r2SCAN+U predicts that a (111)-oriented surface of monoclinic La₂NiScO₆ (space group P2₁/c) (terminated by 4 O, with O beneath, from the bulk band edges) has a valence band maximum below the vacuum level of 5.99 eV.
r2SCAN meta-GGA gives a (010)-oriented surface of orthorhombic Tm(SeO₃)Cl (space group Pnma) (O-terminated, with TmSeOCl beneath, from the bulk band edges) (remark: 4f levels left out) a valence band maximum below the vacuum level of 7.84 eV.
HSE06 hybrid DFT gives a substitutional nitrogen impurity at the oxygen site (N_O) in orthorhombic InVO₄ (space group Cmcm) (8g (0.24, 0.98, 0.25)) an ε(0/1+) − Ev of 0.84 eV, an Ec − ε(0/1+) of 3.87 eV, an ε(1-/0) − Ev of 2.31 eV and an Ec − ε(1-/0) of 2.40 eV.
r2SCAN meta-GGA predicts that the (100) surface of Ru2NbIn (space group Fm-3m) (ending in 2 Ru over NbIn) has a work function φ of 3.91 eV.
r2SCAN meta-GGA predicts that a (100)-oriented surface of orthorhombic K₂PO₃F (space group Pnma) (K-terminated, with F beneath) has a specific surface energy of 0.36 J m-2.
r2SCAN+rVV10 gives a (213̄0)-oriented surface of wurtzite MgSe (space group P6₃mc) (MgSe-terminated, with MgSe beneath) a displacement of surface magnesium atoms away from the middle of the slab of -0.49 Å and a displacement of surface selenium atoms away from the middle of the slab of 0.14 Å.
HSE06 hybrid DFT gives an oxygen divacancy (V_O–V_O) in cubic MgO (space group Fm3̄m) an ε(0/1+) − Ev of 4.04 eV and an Ec − ε(0/1+) of 2.50 eV.
r2SCAN+rVV10 gives monoclinic CrS₆F₂ (space group C2/m) an energy of exfoliation of 22.0 meV Å⁻², an exfoliation energy per atom of 77 meV atom⁻¹, a depth of the monolayer valence band maximum below the vacuum level of 4.83 eV and a monolayer electron affinity of 3.93 eV.
r2SCAN+rVV10 gives a (101)-oriented surface of tetragonal BaMg₂Sb₂ (space group I4/mmm) (Sb-terminated, with Mg beneath, from the bulk band edges) a valence band maximum below the vacuum level of 4.74 eV.
HSE06 hybrid DFT gives the random-alloy phase of LaTi₀.₇₅Pd₀.₂₅O₃ (space group Pnma) (remark: The cell didn't keep the structure that is given, since its atoms moved up to 1.2 Å from their sites, so its values are those of a distorted form) a calculated electronic band gap of 1.58 eV.
r2SCAN+rVV10 with HSE06 band edges predicts that the gallium vacancy (V_Ga) in triclinic GaSe₂ (space group P1) (site at 0 0 0, multiplicity 1, Wyckoff letter a) (remark: further charges may be stable) has a FWHM at room temperature of the luminescence from electron capture by a centre of charge -1 of 0.26 eV.
r2SCAN meta-GGA predicts that a neutral Pd vacancy in Y2Pd2Cu15 (space group R-3m) (Pd-rich) has an E_form of 1.42 eV.